DFT results

When the etch step (*O)2Si(OH)2 + HF(g) → (*O)SiF(OH)2 + *OH (HF breaking the Si-O back bond) on a-SiO2 with 4.1 OH/nm² (at one SiO₄ unit with initial-state Si–O distances of 1.60, 1.63, 1.64 and 1.64 Å, lateral cell area 1.45 nm²) is calculated with r2SCAN+rVV10 (remark: this method missed its lab check on barriers; one patch of a glass that a learned potential made; one site of one small amorphous model; the surface is metastable, as it has a lower form), the energy barrier from the adsorbed state is 1.13 eV and the transition-state energy relative to the final state, E_TS − E_FS is 0.93 eV.

We ran rev-vdW-DF2//r2SCAN+rVV10 on the etch step (*Si)2(*SiF)SiF + HF(g) → (*Si)2SiF2 + *SiHF (HF breaking the Si-Si dimer bond) on Si(100)-(2×1), with one F on each dimer atom (1.18 nm² cell) (remark: r2SCAN+rVV10 missed its lab check on barriers) and found that its energy barrier from the adsorbed state is 1.45 eV.